Simulation summary

reaction CH₃OH* + O* → CH₃O* + OH* on Ru(101̄5) precovered with 8.9 O per nm², slab area 1.35 × 10⁻¹⁴ cm² per cell / RPBE//rev-vdW-DF2 (remark: the layer rearranges into a higher form than its reference, and a lower one may exist; the search may have missed a lower arrangement of the layer; a lower minimum lies just before the saddle; the top lies below the separated reactants or products) / activation barrier from the separately adsorbed reactants: -0.12 eV